Compound & Space group & System & Method & Remark & Result \\
\hline
rhombohedral ordered In$_{0.2}$Ga$_{0.8}$P$_{0.4}$As$_{0.6}$ & R3m & - & GGA-PBEsol & without LO-TO splitting & highest zone-center phonon frequency 366 cm⁻¹ \\
monoclinic Li$_{2}$LaBiSeS$_{3}$ & Pm & - & GGA-PBEsol & - & computed band gap 1.5 eV \\
orthorhombic SrLaPd$_{4}$As$_{4}$ & Cmmm & - & PBEsol+DMFT & - & largest lasting moment of a d shell in the paramagnet 0.024 μB; largest instantaneous moment of a d shell 0.718 μB; mass enhancement of the quasiparticles 1.018 \\
rhombohedral Mo$_{3}$Co$_{3}$Al$_{2}$ & R32 & - & GGA-PBEsol & - & bulk modulus 217 GPa \\
orthorhombic ordered Ga$_{0.5}$Al$_{0.25}$In$_{0.25}$P & Amm2 & - & MACE-MPA-0 (machine-learned potential) & - & formation energy -0.4 eV per atom \\
tetragonal magnesium boron nitride (Mg$_{3}$BN$_{3}$) & P4/mmm & +1.2% shear, axes [110] and [001] & PBE0 & - & computed smallest direct gap 2.215 eV \\
SnGeSi6 & Pmm2 & - & SevenNet-0 (machine-learned potential) & - & volume 22 Å³ per atom \\
ScTiNO2 & I212121 & - & GGA-PBEsol & - & hole mass (harmonic mean over directions) 0.850 m_e \\
trigonal Ti$_{2}$CN$_{4}$ & P$\bar{3}$m1 & at the lattice parameters of Hf$_{2}$CN$_{4}$ & r²SCAN & - & computed band gap 1.0 eV \\
trigonal VHfMoC$_{3}$ & P$\bar{3}$m1 & - & r²SCAN & - & volume 11 Å³ per atom \\
orthorhombic IrAgCu$_{2}$ & Pmm2 & - & r²SCAN & - & electron-phonon coupling constant λ 0.622; electrons' mean free path at 300 K 5.406 nm \\
NbIn2 & P4/mmm & - & GGA-PBEsol & - & bulk modulus 103 GPa \\
Ir2RhCu & I-4m2 & on the lattice of Ir2RhPt & HSE06 & - & computed band gap 0.0 eV \\
orthorhombic sodium gallium hydride (NaGaH$_{4}$) & Cmcm & - & r²SCAN & - & formation energy -0.2 eV per atom \\
MnPd2In & Fm-3m & - & GGA-PBEsol & - & net magnetic moment 1.0 μB per atom \\
cubic PbSi$_{7}$C$_{8}$ & F$\bar{4}$3m & - & GGA-PBEsol & - & formation energy 0.0 eV per atom \\